With r²SCAN+rVV10, we obtain for the Ba3In2P4 (001) surface (C2/c) (half a plane of Ba termination above In, from the bulk band edges) an ionisation energy of 3.5 eV. Calculations on the Nd2Te3 (101) surface (Pnma) (Te termination above Te and NdTe, from the bulk band edges) with r²SCAN+rVV10 (remark: 4f levels left out) yield an ionisation energy of 5.3 eV. With DFT-r2SCAN, we obtain for the Ba4HfO12Ti3 (110) surface (I4mm) (half a plane of O termination above Ba2HfTiO2, from the bulk band edges) an ionisation energy of 6.8 eV. With r²SCAN+U, we obtain for the rhombohedral FeLaO3 (10-14) surface (O termination above LaFeO, from the bulk band edges) an ionisation energy of 5.9 eV. Calculations on the (10-11) surface of AlGeP (P3m1) (ending in Al over P, from the bulk band edges) with DFT-HSE06 yield an ionisation energy of 5.8 eV. With DFT-r2SCAN, we obtain for the ullmannite-type BiIrSe (100) surface (BiSe termination above Ir, from the bulk band edges) an ionisation energy of 5.0 eV. With DFT-r2SCAN, we obtain for the AgCaF3 (100) surface (Pnma) (2 F termination above AgF, from the bulk band edges) an ionisation energy of 6.3 eV. Calculations on the defect chalcopyrite Al2HgTe4 (100) surface (Te termination above half a plane of Te and HgAl2, from the bulk band edges) with DFT-HSE06 yield an ionisation energy of 6.2 eV. With r²SCAN+rVV10, we obtain for the La(H2PO2)3·H2O (1-10) surface (P-1) (H termination above H2O, PO, 2 H, O, PO, H, LaP and 2 O, from the bulk band edges) an ionisation energy of 7.1 eV. Calculations on the hexagonal Be3N2 (10-10) surface (Be2N termination above Be2N2, from the bulk band edges) with DFT-HSE06 yield an ionisation energy of 5.7 eV. Calculations on the (10-12) surface of Sr2CaO3 (P-3m1) (ending in Sr2CaO3 over Sr2CaO3, from the bulk band edges) with DFT-HSE06 yield an ionisation energy of 4.7 eV. With DFT-HSE06, we obtain for the Nb3O24P6Zr (10-14) surface (R3) (2 O termination above 2 P, from the bulk band edges) an ionisation energy of 6.2 eV. With DFT-HSE06, we obtain for the (011) surface of C7H3AgN2O6 (P21/c) (ending in O (out of CO2) over O (out of C3O2), N, O, CH, H, CON, C, H, C3O (out of C3O2), CO (out of CO2) and CNH, from the bulk band edges) an ionisation energy of 7.6 eV. With DFT-r2SCAN, we obtain for the monoclinic CaO5Si2 (110) surface (O termination above CaSi, from the bulk band edges) an ionisation energy of 7.9 eV. With DFT-HSE06, we obtain for the (010) surface of SrAgVO4 (P21/m) (ending in O over SrAgVO2, from the bulk band edges) an ionisation energy of 7.3 eV. With r²SCAN+U, we obtain for the Ga2MnO4 (110) surface (Fd-3m) (half a plane of Ga termination above O, from the bulk band edges) an ionisation energy of 6.0 eV.